DFT results

We ran HSE06+D3 on an atomically thin sheet of rhombohedral C1 F2 Sc2 (R-3m, #166) (1 monolayer) and found that its ionization energy is 5.39 eV.